Calculated properties

Compound	Symmetry	System	Theory	Remark	Result
gaseous Zn(NCO)⁺	-	singlet, cation of: (isocyanato)zinc	ωB97X-D3(BJ)	-	E_ZPE 0.353 eV
initially bare TiN(100), then modified (N replaced by 3 Cl: 2.8 per nm²)	-	recoil ejection of Cl from the surface, outermost Cl atom with 2 Cl-Ti bonds to the surface, recoil along the outward surface normal, 0.71 nm² cell, 0 K	r²SCAN	-	mean length of its Cl-Ti bonds to the surface (before the kick) 2.46 Å; pre-kick Bader charge of the kicked Cl -0.65 e; pre-recoil average Bader net charge of the titanium atoms bonded to it 1.75 e
the gas-phase dissociative ionization e⁻ + Ni(O2CH)2 → Ni(O2CH)⁺ + O2CH + 2 e⁻	-	-	B2GP-PLYP-D3(BJ)//ωB97X-D3(BJ)	not checked against measurements; a ground state's spin is unsure	thermochemical onset at 0 K 12.66 eV
amorphous In-Ga-Zn-O (In:Ga:Zn = 1:1:2)	-	O atom (neighbours Zn at 1.99 Å (which has 4 O), In at 2.07 Å (4 O), In at 2.17 Å (6 O); 2.83 Å from the defect) at an O vacancy (charge +1; the missing O was bonded to 2 In and 1 Ga; nearest metals In at 2.1 Å, Ga at 2.5 Å, In at 2.6 Å, Zn at 3.1 Å and In at 4.0 Å)	r²SCAN	not checked against measurements; a learned potential made the glass; this form is never the stable one in HSE06	¹⁷O Fermi contact term -45.2 MHz; smallest-magnitude principal value of the ¹⁷O hyperfine tensor -33.6 MHz; ¹⁷O hyperfine principal value (intermediate in magnitude) -34.8 MHz; largest-magnitude ¹⁷O A-tensor principal component -67.2 MHz
rutile GeO2	P42/mnm	Si on Ge's site next to interstitial H, charge +1, atom: O with 1 H at 0.99 Å, 2 Ge at 2.02 Å and 1 Si at 2.04 Å, 1.0 Å from the defect	r²SCAN	-	O Bader charge q (ground state) -1.35 e; change in O Bader charge relative to the perfect crystal -0.06 e
gas-phase dissociative ionization e⁻ + GeMe(NH2) → Ge(NH2)⁺ + CH3 + 2 e⁻	-	-	B2GP-PLYP-D3(BJ)//ωB97X-D3(BJ)	not checked against measurements	thermochemical onset at 0 K 9.50 eV
chlorinated α-Al2O3(0001), with 5.1 terminal Cl and 5.1 bridging OH per nm²	-	band of the antisymmetric Al-O stretch of OH bonded to three Al (mixed with the skeletal bend at OH bonded to three Al; motion of the slab's own bonds; 7 modes per cell), simulation cell of 1.4 nm²	r2SCAN+rVV10	not checked against measurements	integrated IR absorption intensity per cell, polarised along the surface normal 96 km/mol
reaction 8/3 RuAl(s) + RuO4(g) → 4/3 Al2O3(s) + 11/3 Ru(s)	-	-	rev-vdW-DF2	this method missed its lab check, putting depositions too far uphill	reaction energy from total electronic energies -14.75 eV; reaction Gibbs energy at 200 °C with all gaseous species at partial pressures of 1 bar -13.43 eV; reaction Gibbs energy at 300 °C with all gaseous species at partial pressures of 1 bar -13.17 eV; reaction Gibbs energy at 400 °C with all gaseous species at partial pressures of 1 bar -12.92 eV
V_O in amorphous In-Ga-O (In:Ga = 3:1 at. ratio)	-	model 7 (180 atoms/cell)	HSE06 (relaxed in HSE06)	a learned potential made the glass; not checked against measurements; the RPA puts such levels lower in energy	thermodynamic (+2/0) level measured downwards from the conduction band minimum, with the site optimized separately for each charge state -0.57 eV
β-Ga2O3	C2/m	N on O's site next to a vacancy of O, in the lowest form on its migration path	r²SCAN	a rival form or path lies close; not checked against measurements	lowest diagonal component of the elastic dipole tensor in its principal axes, for charge state -1 and a Fermi level at the valence band edge (positive if it swells the crystal) -6.6 eV; intermediate principal value of the elastic dipole tensor (positive = expansive) for charge state -1, Fermi level at the VBM 1.8 eV; largest principal elastic dipole component, q = -1, Fermi level referenced to and set at the VBM (positive sign for lattice dilation) 5.5 eV
wet-etch step in which HF in water breaks the Ge-Si bond of the SiGe cluster model GeH₂(OH)-SiH₃	-	3 more waters included explicitly, 1 mol dm⁻³ etchant, proceeds directly with no adduct	ωB97M-V/C-PCM//B3LYP-D4	this method missed its lab check	G_rel of the reactant complex (RC) at 25 °C, with the infinitely separated reactants set to zero 18.2 kJ mol⁻¹; G(TS) − G(separated reactants) for Ge–F bond making, Ge–Si bond breaking and 4 H transfers at 25 °C 159.6 kJ mol⁻¹; free energy of the product complex with respect to the isolated reactants at 25 °C -12.3 kJ mol⁻¹
CoSi₂(111) without adsorbates, its outer trilayer consisting of one Co plane between two Si planes	-	F atom (bonded to C; one of 6 alike) of intact adsorbed hexafluoroacetylacetone (enol), adsorbed at an areal density of 0.91/nm²	r2SCAN+rVV10	-	F-C bond distance 1.34 Å; height relative to the topmost heavy atom of the surface before adsorption 3.9 Å
gaseous Zr(OEt)	-	name: ethoxozirconium	binary-encounter-Bethe (BEB) theory on Hartree-Fock orbitals with an ωB97M-V threshold	not checked against measurements; Hartree-Fock's electronic state may differ from DFT's	peak value of the total electron ionisation cross-section Q_ion 12.7 Å²; electron impact energy at maximum σ_ion 64 eV
bare (111) face of copper	-	H2O adsorbed on a full inhibitor layer of 3-hexyne (bound by hexyne → C6H9* + ½ H2; 2.7 per nm²), lateral cell area 1.48 nm², under 10 Pa of gas	transition-state theory on rev-vdW-DF2//r2SCAN+rVV10	r2SCAN+rVV10 missed its lab check on layers' densities and losses	log10 of the equilibrium fractional coverage by the intact molecule at 250 °C, ignoring reactions -7.9
β-SiC	-	substitutional B on the Si site (B_{Si}), under the most favourable growth conditions for the dopant, Δμ_B = -0.16 eV and Δμ_Si = -0.59 eV relative to the elemental phases	r2SCAN with HSE06 band edges	not checked against measurements	defect formation energy ΔHD,q (q = -1, EF = EV) 3.03 eV; formation energy with the Fermi level at midgap 1.92 eV
wurtzite Al₀.₆₇Sc₀.₃₃N(0001) film sandwiched between two Mo(110) electrodes under short-circuit boundary conditions	-	8 cation planes thick, ordered alloy with zigzag chains of the rarer cation, bcc Mo strained to fit the film, abrupt single-domain model, with 1 N added for each outermost cation at its top interface, polarized toward the top interface	HSE06 band edges on the r2SCAN+rVV10 line-up	this method missed its lab check	Φn (P pointing away from the interface) 1.46 eV; φBn at the interface where P points from the film into the electrode 2.39 eV; hole Schottky barrier height with polarization pointing away from the interface 2.86 eV; hole injection barrier at the electrode to which the polarization points 1.93 eV
gas-phase reaction Sb(vinyl)3 → SbH(vinyl)2 + C2H2	-	-	transition-state theory on ωB97M-V//PBE0-D3(BJ)	not checked against measurements	log10(k∞/s⁻¹) at 200 °C -21.4; log10(k∞/s⁻¹) at 300 °C -15.2; log10(k∞/s⁻¹) at 400 °C -10.8
reactant complex of the gas-phase reaction Si(CH3)2(N(CH3)2)2 + B(OH)(OSiH3)2 → Si(CH3)2(N(CH3)2)(OB(OSiH3)2) + HN(CH3)2	-	singlet; second reactant: a molecular model of boron's hydroxyl; surface modeled: silica	ωB97M-V//ωB97X-D3(BJ)	not checked against measurements	enthalpy at 298 K with respect to the infinitely separated reactants -41.0 kJ mol⁻¹
W₂C	Pbcn, No. 60	-	optB88-vdW//rev-vdW-DF2	not checked against measurements	Gibbs energy of formation, harmonic approximation, 200 °C -0.068 eV atom⁻¹; Gibbs energy of formation, harmonic approximation, 300 °C -0.071 eV atom⁻¹; Gibbs energy of formation, harmonic approximation, 400 °C -0.073 eV atom⁻¹
the reaction Al(Me-amd)I* → Al(Me-amd)* + I* on Al/Rh-terminated RhAl(110)	-	Me-amd: N,N'-dimethylacetamidinate	harmonic transition-state theory on r2SCAN+rVV10//rev-vdW-DF2	the same calculation in rev-vdW-DF2 missed its lab check on barriers; a pose with a barely broken bond is lower	log10 kf(200 °C) in s⁻¹ 12.4; log10 kf(300 °C) in s⁻¹ 12.4; log10 kf(400 °C) in s⁻¹ 12.4
tetragonal (P42/nmc) HfO2 with Al on 12.5% of the cation sites and compensating vacancies on 3.12% of the O sites	-	clamped to the polar phase's (111) plane at +2% biaxial strain, in its own lowest orientation, one quasi-random Hf28Al4O62 cell	r²SCAN	not checked against measurements; the tetragonal cell is distorted, and is tetragonal only on average	theoretical bandgap energy (counting any defect levels) 4.87 eV
Mg at the Σ3 (112)[11̄0] symmetric tilt grain boundary (coherent twin) in bcc Mo	-	replacing Mo, 1.37 solute atoms per nm²	r²SCAN	the solute's site lies off the boundary plane	closest Mg-Mo approach 2.72 Å; net Bader charge of the Mg solute atom 1.55 e; extra boundary-normal displacement of the grains compared with the clean boundary (positive = expansion) 0.01 Å
gaseous ZnFCl	-	name: chlorofluorozinc	PBE0-D3(BJ)//ωB97X-D3(BJ)	not checked against measurements	AIE 11.94 eV; vertical EA 0.36 eV; EA_adiab 1.05 eV; vertical detachment energy (VDE) of the anion 2.30 eV
clean Si(001)-2×1, with its top layer of Ge	-	reaction Si (second layer) + Ge (top layer) → Si (top layer) + Ge (second layer) (direct exchange between the top two layers; the two bonded atoms swap places directly, with no adatom or vacancy to help), 2.36 nm² cell	transition-state theory on RPBE//r2SCAN+rVV10	not checked against measurements	log10 of k in 1/s for the activated step at a temperature of 400 °C 2.9; log10 of k in 1/s for the activated step at a temperature of 600 °C 5.3; log10 of k in 1/s for the activated step at a temperature of 800 °C 6.9; log10 of k in 1/s for the activated step at a temperature of 1000 °C 8.0